First-principles data

(1Cl + 1F + 2H)/Si(001) in geometry 100696; PBEsol; ΔE vs. initial structure -2.17 eV